[RPBE] Ca₃AgSi₃(20-1) slab [No. 12]: adsorption energy of N by RPBE = -0.53 eV
[RPBE] La₂RuCu₂(010) slab [No. 63]: adsorption energy of N by RPBE = -0.68 eV
[RPBE] NbCoAl [No. 63] (remark: −1.68 eV and −1.85 eV on other faces): adsorption energy of N by RPBE = -1.36 eV
[RPBE] Mo₂ReSi(211) slab [No. 131]: adsorption energy of N by RPBE = -1.46 eV
[RPBE] Ga₈Al₇Ge₂SiAs₁₄(001) slab [No. 8]: adsorption energy of N by RPBE = 0.38 eV
[RPBE] TiV₂O₄(201) slab [No. 65]: adsorption energy of N by RPBE = 0.15 eV
[RPBE] Al₂BiSb(120) slab [No. 26]: adsorption energy of N by RPBE = 0.75 eV
[RPBE] Ba₂Cu₅Si₂(001) slab [No. 12]: adsorption energy of N by RPBE = 0.33 eV, adsorption energy of N2 by RPBE = -0.32 eV, adsorption energy of N less that of N2 by RPBE = 0.65 eV